* gaseous NiO, name: nickel monoxide: binary-encounter-Bethe (BEB) theory on Hartree-Fock orbitals with an ωB97M-V threshold (remark: not checked against measurements; its ionization threshold is unsure) kiz (Maxwellian, Te = 2 eV) 2.4e-16 m³/s, kiz (Maxwellian, Te = 3 eV) 1.6e-15 m³/s, kiz (Maxwellian, Te = 5 eV) 9e-15 m³/s, kiz (Maxwellian, Te = 10 eV) 4e-14 m³/s
* bare Ge(111), with adatoms and rest atoms (2×2), etch step COF2(g) → COF (on 1 Ge) + F (on 1 Ge) (COF2 breaking its C-F bond), periodic slab with a lateral area of 1.66 nm²: transition-state theory on RPBE//r2SCAN+rVV10 (remark: not checked against measurements; other bonds change too) log10 of the forward rate per vacant site (s⁻¹) from the gas at a reactant partial pressure of 1 Torr and 25 °C -8.1, log10 of the forward rate per vacant site (s⁻¹) from the gas at a reactant partial pressure of 1 Torr and 250 °C -4.1, log10 of the forward rate per vacant site (s⁻¹) from the gas at a reactant partial pressure of 1 Torr and 600 °C -1.6
* C in Fd-3m, Zr_C, net spin moment: 0 μB for charge 0, 1 μB for charge -1: HSE06 hybrid DFT ΔQ (0/-1) 4.53 amu^½ Å, max. atomic displacement, 0/-1 0.44 Å
* GaN, Be_Ga–P_N, charge +1, C1 symmetry, local vibrational mode: the 4th highest of 8, mostly of atoms other than the defect's Be, in a phonon gap: r2SCAN meta-GGA (remark: its lab check passed, but had no case like this) harmonic vibrational wavenumber 477 cm^-1
* the aqueous cleavage of the Si-C bond of Si(OH)3-CF3 (a cluster model of a low-k film, as made or after a plasma) by HF, 3 further explicit waters, etchant at 1 mol/L, associative path: LC-ωPBE-D3(BJ)/SMD//B3LYP-D4 (remark: this method missed its lab check) reactant-complex free energy at 25 °C, referenced to the free reactants 16.6 kJ/mol, free energy of TS1 with respect to the isolated reactants at 25 °C (Si–F formation with 2 H transfers) 32.8 kJ/mol, G(adduct intermediate) − G(separated reactants) at 25 °C 4.2 kJ/mol, Gibbs free energy change from the separate reactants to transition state 2 (Si–C bond rupture with 3 H transfers) at 25 °C 91.8 kJ/mol, relative free energy of the product complex (PC) at 25 °C, with the sum of the isolated reactants set to zero -121.3 kJ/mol
* a-InGaZnO (In:Ga:Zn = 5:1:3), In atom (bonded to 5 O; to 4 O without the defect; 3.59 Å from the defect) at an O vacancy with one H 3.0 Å away (charge -1; as H on metal; the missing O was bonded to 1 Ga and 2 Zn; the metals nearest to the vacant site are Ga at 1.6 Å, Zn at 1.7 Å, Zn at 2.0 Å, Zn at 3.0 Å and Zn at 3.2 Å): r2SCAN meta-GGA (remark: not checked against measurements; a learned potential made the glass; it may ionize in a larger cell; metals trap two of the electrons, and in HSE06 such forms are almost never as stable as charge +1; without the cell's charged background, about 0.2 eV higher per unit of positive charge; with the core hole its sign may differ) initial-state chemical shift of the In 1s binding energy from its mean in the defect-free film 0.05 eV, initial-state contribution to the In 1s binding energy shift, referenced to the same atom with no defect present -0.26 eV
* amorphous In-Ga-O with In:Ga = 1:5, O atom (bonded to 3 Ga at 1.87 to 2.00 Å), quenched structure 7, no defects: r2SCAN with semicore states (remark: such values missed their lab check; a learned potential made the glass) electric quadrupole coupling constant C_Q of the O-17 nucleus 3.35 MHz
* ordered Mg0.5Zn0.5O in Pmc2_1, Pt_Zn, chemically ordered alloy: HSE06 hybrid DFT (remark: a charge may not be stable) q_min (lowest stable charge state) -2 e
* a-InGaZnO (In:Ga:Zn = 1:4:1), In atom (neighbours O at 2.18, 2.20, 2.21, 2.26 and 2.47 Å; H at 1.78 Å; nearest metal Zn at 3.24 Å; 1.78 Å from the defect) at an O vacancy holding two H (charge 0; as two H on metals; the missing O was bonded to 1 In, 1 Ga and 1 Zn; nearest metals Zn at 2.1 Å, Ga at 2.2 Å, In at 2.6 Å, Ga at 2.8 Å and Zn at 3.1 Å): LAK ΔSCF on r2SCAN geometries (remark: not checked against measurements; a learned potential made the glass) In 3d core-level binding energy shift relative to the In average in the defect-free film -0.24 eV
* surface of amorphous InGaZnO4, initially bare, with 1.7 HCl per nm² added, recoil ejection of Cl from the surface, primary knock-on atom Cl, 0.61 Å deeper than the outermost atom, 1 Cl–Ga bond to the slab, directed along the normal toward vacuum, 1.16 nm² cell, 0 K: r2SCAN molecular dynamics (remark: not checked against measurements; a learned potential made the glass) threshold recoil energy 5.09 eV, recoil threshold energy normalised by the frozen-atom removal energy 1.17
* a 5-atom Fe cluster on bare RuO2(110), lowest flat-lying form: GGA-PBEsol (remark: the slab's magnetism may be an artefact) smallest Fe-Fe separation within the cluster 2.30 Å, d_min to surface O 1.84 Å, Bader charge transfer from the cluster to the support (positive when the cluster loses electrons) 3.16 e, cluster net spin magnetic moment from Hirshfeld analysis 15.0 Bohr magnetons, cluster/support interaction energy with the isolated cluster kept at its adsorbed geometry (positive for attraction) 13.28 eV
* reaction SiH2I2* → SiHI2* + H* on Si-terminated TaSi2(10-12) precovered with 3.9 N(CH3)2 per nm², simulation cell of 1.53 nm² in the surface plane: optB88-vdW//rev-vdW-DF2 (remark: the same calculation in rev-vdW-DF2 missed its lab check on clean surfaces' barriers; an adsorbed state may be short-lived; it may split as it lands; the layer rearranges into a higher form than its reference, and a lower one may exist; the barrier may be far too high, as the top wasn't joined to the reactant; no saddle, as the path falls straight to the products) barrier along the proposed path, relative to the adsorbed reactant 0.79 eV